DFT results

InGaAlP3 (P3m1), (11-20) surface, 7.9 Å film | PBEsol | calculated lowest direct band-gap energy E<sub>dir</sub> 1.534 eV
α-Ti (P63/mmc), (0001) surface, 9.2 Å film | PBEsol | ⟨d<sub>NN</sub>⟩ 2.706 Å | slab thickness between the outermost nuclei 6.661 Å | min. internuclear distance 2.706 Å
cubic AgAu<sub>3</sub> (Pm-3m) | PBEsol | V/N 16.8 Å³/atom
ZrTiSi4 (F222) | RPBE (remark: doubtful: it includes the strain energy of another functional's geometry) | enthalpy of formation -0.49 eV per atom
trigonal Fe<sub>2</sub>Ni (P-3m1), (10-10) face, 10.1 Å film | LDA | γ<sub>surf</sub> 2.84 J/m²
monoclinic NbSeTe (Cm) | PBE+D3(BJ) | mean density of states in a window of roughly ±0.4 eV centred on E<sub>F</sub> 0.421 states/eV per atom
In3Ga2AlN6 (P3m1), Zn substituting for In (site 1 of 3), 16.7% Zn | PBE (remark: doubtful) | net spin magnetization integrated over the cell 0.204 μ_B | maximum spin magnetic moment on a single atom 0.062 μ_B
monoclinic SrCaZn<sub>4</sub>P<sub>4</sub> (C2/m), (010) face, 8.0 Å film | PBEsol | γ<sub>surf</sub> 0.81 J/m²
monoclinic In<sub>3</sub>AlGaN<sub>2</sub>Sb<sub>3</sub> (Cm), (010) face, 4.0 Å film | PBE | γ<sub>surf</sub> 0.17 J/m²
HfNi, (001) film, about 8 Å thick, with Zr for the outermost Hf | PBEsol+SOC | mean density of states in a window of roughly ±0.2 eV centred on E<sub>F</sub> 0.848 states/eV per atom
orthorhombic HfZr<sub>3</sub>O<sub>8</sub> (Pmm2), substitutional vanadium on the Zr site (site 2 of 2), 1 in 6 | PBEsol | substitution energy E<sub>sub</sub> 4.00 eV
TiPtSiGe (Pmn21), (100) surface, 3.7 Å film | PBE | ⟨d<sub>NN</sub>⟩ 2.429 Å | slab thickness between the outermost nuclei 2.204 Å | min. internuclear distance 2.341 Å